crystal, space group, case, theory, result
LaPd2Sb2 (100) surface, #129, 4.6 Å thick layer, DFT-PBEsol, surface energy 0.8 J m-2
FeGa2S4 (iron thiogallate), -, "Fe-site Sb (Sb_{Fe}) in a sheet, 1 of 4 replaced", DFT-PBEsol, density of states within about 0.4 eV of the Fermi energy 0.382 states/eV per atom; spin polarization near the Fermi level -69.23 %; total magnetization of the cell 11.01 Bohr magnetons; largest on-site spin moment 3.034 Bohr magnetons
CoAl6, Immm, "(010) surface, 9.4 Å film", DFT-PBE, surface energy 1.2 J m-2
half-Heusler MgNiBi (110) surface, -, 4.4 Å thick layer, PET-OMat-S (machine-learned potential), surface energy 0.7 J m-2